DFT results

Crystal, Space group, Case, Functional, Remark, Formation enthalpy [eV]
Cu₂O, Pn-3m, "neutral O vacancy, 24-atom cell, Cu-rich", SevenNet-l3i5 (machine-learned potential), -, 0.81
Sn2Si3Ge5, Cm, "neutral Ge vacancy (site 5 of 5), 30-atom cell, from the pure elements", MACE-MPA-0 (machine-learned potential), -, 0.98
SrCuSb, P6₃/mmc, "neutral Sr vacancy, 24-atom cell, from the pure elements", SevenNet-0 (machine-learned potential), -, 2.99
PaBr₄, I4₁/amd, "neutral Pa vacancy, 30-atom cell, Br-rich", PBEsol, doubtful, -4.99
HfMo₂, Fd-3m, "neutral antisite Mo on the Hf sublattice, 24-atom cell, Hf-rich", SevenNet-l3i5 (machine-learned potential), -, 1.43
tetragonal perovskite PbVO₃, -, "neutral O vacancy (2-fold site), 30-atom cell, from the pure elements", r2SCAN, doubtful: it includes the strain energy of another functional's geometry, 5.02
Ga₃AlP₄, P3m1, "neutral antisite Ga on the Al sublattice, 32-atom cell, from the pure elements", SevenNet-l3i5 (machine-learned potential), -, 0.46
CsHgF₃, P4/mmm, "neutral F vacancy (site 1 of 2), under +2% of biaxial strain in the (001) plane, 30-atom cell, from the pure elements", SevenNet-0 (machine-learned potential), -, 2.65